We ran r2SCAN+rVV10 on C22H24CoN4O8 (P-1) and found that its hole mass (at 6° from a) is 37 m_e.
When YSc7 (Immm) is calculated with r²SCAN, the nearest neighbours (Sc–Sc) is 3.14 Å and the nearest neighbours (Y–Y) is 3.26 Å.
When NiZr5 (Cm) is calculated with r²SCAN, the energy of formation is -0.09 eV per atom.
We ran r2SCAN+rVV10 on La5P8Y3 (R-3m) and found that its interband ε2 (3 eV) is 8.5 and its interband ε2 (5 eV) is 8.7.
When EuF5Lu (C2/c) is calculated with HSE, the calculated band gap is 3.61 eV.
When Cu2ZnGeTe4 (I-4) is calculated with r2SCAN+rVV10, the electrons per atom (filled shells, Cu 3d) is 9.8, the band centre from the Fermi level (filled shells, Cu 3d) is -2.59 eV, the electrons per atom (filled shells, Zn 3d) is 10, the band centre from the Fermi level (filled shells, Zn 3d) is -7.62 eV, the electrons per atom (filled shells, Ge 4s) is 1.5 and the band centre from the Fermi level (filled shells, Ge 4s) is -9.82 eV.
We ran r²SCAN on AgAuCuZn2 (Cmcm) and found that its energy of formation is -0.11 eV per atom.
We ran r2SCAN+U+rVV10 on Cl6K2MgMn (R-3m) and found that its energy of formation is -2.04 eV per atom.
We ran r2SCAN+rVV10 on Cs2Er2NpS6 (C2/m) and found that its nearest neighbours (Np–S) is 2.70 Å, its nearest neighbours (Er–S) is 2.72 Å and its nearest neighbours (Cs–S) is 3.48 Å.
We ran r2SCAN+U on CoLa2O6Pd (P2_1/c) and found that its hole mass (at 7° from the normal to the ab plane) is 0.84 m_e, its hole mass (along b) is 2.2 m_e and its hole mass (at 7° from a) is 2.6 m_e.
When AlHfZn (P-6m2) is calculated with r²SCAN, the energy of formation is -0.42 eV per atom.
When CoIn3Y4 (P4/mmm) is calculated with r²SCAN, the reflectance (450 nm) is 56 %, the reflectance (550 nm) is 50 %, the reflectance (633 nm) is 51 % and the reflectance (650 nm) is 52 %.